Simulation summary

HSE06 on r²SCAN geometries predicts that an O atom (bonded to 3 Ga; 3.88 Å from the defect) at an O vacancy with one H 2.1 Å away (charge -1; as H on metal; the missing O was bonded to 3 Ga; the metals nearest to the vacant site are Ga at 1.4 Å, Ga at 1.6 Å, Ga at 2.2 Å, Ga at 3.2 Å and Ga at 3.6 Å) in amorphous form of Ga2O3 (remark: such values missed their lab check; a learned potential made the glass; metals trap two of the electrons) has a ¹⁷O quadrupole coupling constant (C_Q) of 6.33 MHz.